At the GGA-PBEsol level, the (001) surface of GeSiN2O (P21) (19.2 Å film) shows an ionization potential of 6.5 eV.

According to r²SCAN, the (11-20) surface of InBP2 (R3m) (7.3 Å film) has an ionization potential of 5.2 eV.

According to GGA-PBE, the (112̄0) surface plane of GeSi₅ (No. 156) (H-terminated 7.8 Å slab) has an ionization potential of 4.7 eV.

At the GGA-PBEsol level, the (10-10) surface of wurtzite ZnTe (P63mc) (7.4 Å film) shows an ionization potential of 5.2 eV. Experiment gives ZnTe (cubic) an ionisation energy of 5.76 eV (298 K, photoelectric threshold).

According to rVV10, a 2D sheet of Ge₂S₅SbSc (No. 156) (layer count 1) (remark: doubtful) has an ionization potential of 6.7 eV.

At the revPBE level, a 2D sheet of MoSSe (No. 164) (thickness of 3 layers) (remark: doubtful) shows an ionization potential of 4.4 eV.

According to DFT-LDA, a 2D sheet of InGaSe₂ (indium gallium selenide) (No. 8) (thickness of 3 layers) (remark: doubtful) has an ionization potential of 5.3 eV.

According to PBE0@PBE, the (112̄0) surface plane of Cd₂SeTe (No. 156) (4.4 Å slab) has an ionization potential of 6.6 eV.

At the r²SCAN level, a 2D sheet of Br₃Sb (No. 12) (thickness of 2 layers) shows an ionization potential of 6.8 eV.

At the PBE+D3 level, a 2D sheet of Ga₂SSe (No. 156) (thickness of 3 layers) (remark: doubtful) shows an ionization potential of 5.9 eV.

At the r²SCAN+rVV10 level, a (001) film of BaLa2HfO6 (about 9 Å thick (on the ordered crystal's own axes), with Sc for the outermost La) shows an ionization potential of 6.1 eV.

According to HSEsol, a sheet of BiTeCl (P63mc) (3 layers) (remark: doubtful) has an ionization potential of 7.5 eV.